Computed values

Task: estimate the ωB97X-D3(BJ) result for the product complex of Sn(N(CH3)2)4 + SiH4 → Sn(N(CH3)2)3(SiH3) + HN(CH3)2 (gas-phase silylation) (S = 0).
Answer: entropy at 298 K and 1 bar relative to the separated reactants -120.4 J/(mol K) and total Hirshfeld charge on the first reactant's atoms -0.07 e

Q: What does r2SCAN+rVV10 give for an individual Cu adatom at the Re(0001) B-step with triangular microfacets?
A: The distance to the nearest Re atom (at the step's foot) is 2.50 Å, the Bader charge (at the step's foot) is -0.05 e and the magnitude of its Hirshfeld spin moment (at the step's foot) is 0.00 μB.

Q: What does r2SCAN+rVV10 give for K-doped polar orthorhombic Hf0.5Zr0.5O2 (Pca2₁) with K on 6.25% of cation sites and charge-compensating vacancies on 4.69% of O sites (zero stress, one Hf15Zr15K2O61 special quasirandom structure (SQS)) (remark: a more distorted form of the stress-free polar phase is lower)?
A: The mean static permittivity (at fixed strain) is 22.2, the static permittivity along the long axis a (at fixed strain) is 20.0, the static permittivity along b (at fixed strain) is 22.6 and the static permittivity along the polar axis c (at fixed strain) is 23.8.

Task: estimate the r²SCAN result for an interstitial potassium atom in InAlP2 (P-4m2).
Answer: Bader charge of the K atom (defect charge +1) 0.61 e

Q: What does r²SCAN give for an O atom (bonded to 2 Ga and 1 Zn; to 2 Ga and 2 Zn without the defect; 2.84 Å from the defect) at an O vacancy (charge +2; the missing O was bonded to 3 Ga; nearest metals Ga at 2.0 Å, Ga at 2.1 Å, Ga at 2.7 Å, Ga at 2.7 Å and Zn at 3.2 Å) in a-GaZnO (Ga:Zn = 5:1) (remark: such values missed their lab check; a learned potential made the glass)?
A: The quadrupole coupling C_Q of ¹⁷O is -4.96 MHz and the field-gradient asymmetry η is 0.63.

Q: What does HSE06 on r2SCAN geometries give for an O atom (bonded to 1 In, 1 Ga and 1 Zn at 1.82 to 2.13 Å) in amorphous oxide with a metal composition of In:Ga:Zn = 2:3:1 (non-defective cell, melt-quench realization 5) (remark: such values missed their lab check; a learned potential made the glass)?
A: The quadrupole coupling C_Q of ¹⁷O is -4.36 MHz.

Q: What does r²SCAN give for the 48 Zn atoms in amorphous oxide with a metal composition of In:Ga:Zn = 1:1:4 (non-defective cell, melt-quench realization 6) (remark: not checked against measurements; a learned potential made the glass)?
A: The standard deviation over atoms of the initial-state Zn 1s shift is 0.25 eV, the lowest initial-state Zn 1s binding-energy shift (relative to their mean) is -0.57 eV and the highest initial-state Zn 1s binding-energy shift (relative to their mean) is 0.43 eV.

Q: What does r2SCAN ΔSCF on HSE06 geometries give for a C atom (bonded to 1 C at 1.73 Å and 3 Si at 1.90 to 2.00 Å; bonded to the added C; 1.2 Å into the 4H-SiC from the interface) at C on Si's site (charge 0; 2.0 Å into the 4H-SiC from the interface) in a stack of SiO2 on (1-100) 4H-SiC (remark: atoms' shifts narrowly missed their lab check; one small model of the interface)?
A: The core-level C 1s binding-energy shift (relative to the same atom without the defect) is 0.56 eV.

Task: estimate the RPBE result for S substituting for Al at the coincidence interface of Al-terminated θ-CuAl2(001) with Ta-terminated WC-type TaN(0001) (one solute atom per 1.08 nm², matched at 3:15 surface cells, rotated by 15°, TaN strained by 0.1% and -3.7%) (remark: not checked against measurements; an idealized interface, with no sites tried inside the TaN).
Answer: segregation energy from a substitutional site in bulk CuAl2 (negative if bound) (most stable site) -0.81 eV

Q: What does HSE06 ΔSCF on r2SCAN+rVV10 geometries give for an F atom (in F5W; bonded to W; F-W 1.87 Å; one of 2 alike) of reacted WF6 (split into F5W (on Ga and O) and F (on Ga)) on β-Ga2O3 (010) surface without adsorbates (at a coverage of 0.73/nm²) (remark: its lab check passed, but had no case like this; the surface is metastable, as it has a lower form; other products may be lower)?
A: The core-level F 1s binding energy (from the vacuum level of the adsorbate-free surface, calibrated to one measured line) is 691.13 eV.

Q: What does r²SCAN give for an O atom (bonded to 4 In at 2.07 to 2.21 Å) in amorphous In2O3 (defect-free, quenched sample 6) (remark: such values missed their lab check; a learned potential made the glass)?
A: The quadrupole coupling C_Q of ¹⁷O is 1.07 MHz and the field-gradient asymmetry η is 0.45.

Task: estimate the binary-encounter-Bethe (BEB) theory on G0W0 levels//ωB97X-D3(BJ) result for gaseous GaCl2(OiPr) (name: dichloro(isopropoxo)gallium) (remark: not checked against measurements).
Answer: electron energy at the peak of the ionization cross section 76 eV

Q: What does r²SCAN give for a fluorine–sodium defect pair (F_{O}–Na_{Zn}) in wurtzite zinc monoxide (charge 0, Cs symmetry, local vibrational mode: the highest of 2, shared by the defect's F and Na, in a phonon gap)?
A: The share of the mode's kinetic energy (on the defect's F) is 0.55, the share of the mode's kinetic energy (on the defect's Na) is 0.36 and the angle of the motion from the c axis (for the defect's F) is 78 degrees.

Task: estimate the r2SCAN+rVV10 result for a Cl atom (bonded to Hf of the surface) of reacted HCl (split into Cl (on Hf) and H (on O)) on amorphous HfO2 with 6.7 F per nm² (coverage 0.84 per nm²) (remark: one small patch, and a learned potential made the glass; the surface is metastable, as it has a lower form; other products may be lower).
Answer: bond length Cl-Hf (to the surface) 2.44 Å and height above the adsorbate-free surface's top heavy atom -1.2 Å

Q: What does DD-PBE0 on HSE06 geometries give for cobalt at the zirconium position in monoclinic zirconium(IV) oxide (P21/c) (charge -1, spin 2, about C1 symmetry, nucleus: Co with 5 O at 1.89 to 2.30 Å, part of the defect and with the most spin)?
A: The net spin on the atom (in its Voronoi cell) is 3.165 electrons.

Q: What does PBEsol give for Mg-doped polar orthorhombic Hf0.75Zr0.25O2 (Pca2₁) with Mg on 3.12% of cation sites and charge-compensating vacancies on 1.56% of O sites (zero pressure, single Hf23Zr8MgO63 SQS realization, uniform (no nucleation or domain walls) switching via Pbcm with through-plane O displacement past the cations) (remark: not checked against measurements)?
A: The switching barrier is 152.3 meV per formula unit, the energy of the reversed state relative to the start, with the dopants left in place is -1.6 meV per formula unit and the spontaneous polarization (half the charge switched along c) is 66.2 μC/cm².